crystal  system  theory  remark  molecular adsorption energy (negative if bound) [eV]
clean Cu(111) surface  H2 adsorbed on a full inhibitor layer of 2,2,6,6-tetramethyl-3,5-heptanedione (enol) (bound by Hthd → C11H19O2* + ½ H2; 1.3 per nm²), simulation cell cross-section 1.48 nm²  RPBE//r²SCAN+rVV10  r2SCAN+rVV10 missed its lab check on layers' densities and losses  0.23
bare Ru(0001)  (tert-butylimido)tris(dimethylamido)tantalum adsorbed on a full inhibitor layer of aniline (bound by aniline → C6H6N* + ½ H2; 1.9 per nm²), less one molecule per cell,, 1.57 nm² cell  optB88-vdW//r²SCAN+rVV10  not checked against measurements  -2.29
methylated amorphous SiO2 with 2.8 × 10¹⁴ Si-CH3/cm² and 1.4 × 10¹⁴ OH/cm² (SiOCH model)  H2 adsorbed on a full inhibitor layer of hexafluoroacetylacetone (enol) (bound by Hhfac + OH* → C5HO2F6* + H2O; 0.7 per nm²), simulation cell cross-section 1.45 nm²  rev-vdW-DF2//r²SCAN+rVV10  r2SCAN+rVV10 missed its lab check on layers' densities and losses; one patch of a glass that a learned potential made; the slab may have a lower form  -0.06
amorphous HfO2 film surface with an areal OH density of 6.7/nm²  tetrakis(dimethylamido)hafnium adsorbed on a full inhibitor layer of benzenethiol (bound by PhSH + OH* → C6H5S* + H2O; 4.2 per nm²), less one molecule per cell,, simulation cell cross-section 1.19 nm²  optB88-vdW//r²SCAN+rVV10  not checked against measurements; one patch of a glass that a learned potential made  -1.16
clean W(110) surface  MoOCl4 adsorbed on a full inhibitor layer of ethanol (bound by EtOH → C2H5O* + ½ H2; 6.7 per nm²), simulation cell cross-section 1.48 nm²  optB88-vdW//r²SCAN+rVV10  not checked against measurements; the adsorbed precursor is ionized, so this holds only at about one per cell  -2.17
amorphous Si3N4, surface groups: 4.3 NH2/nm² + 4.3 NH/nm²  RuO4 adsorbed on a full inhibitor layer of butanoic acid (bound by nPrCOOH + NH2* → C4H7O2* + NH3; 4.3 per nm²), simulation cell cross-section 1.16 nm²  optB88-vdW//r²SCAN+rVV10  not checked against measurements; one patch of a glass that a learned potential made; the slab has a lower form  -0.65
amorphous Al2O3 film surface with an areal OH density of 7.2/nm²  MoO2Cl2 adsorbed on a full inhibitor layer of tris(dimethylamino)(methyl)silane (bound by SiMe(NMe2)3 + H* → SiC5H15N2* + C2H7N; 1.8 per nm²), simulation cell cross-section 1.11 nm²  HSE06-D3(BJ)//r²SCAN+rVV10  not checked against measurements; one patch of a glass that a learned potential made; the slab has a lower form  -1.27
TiN(100) (clean surface)  RuO4 adsorbed on a full inhibitor layer of butylamine (bound by BuNH2 → C4H10N* + ½ H2; 5.6 per nm²), simulation cell cross-section 1.78 nm²  rev-vdW-DF2//r²SCAN+rVV10  not checked against measurements; its electronic state is in doubt  -1.86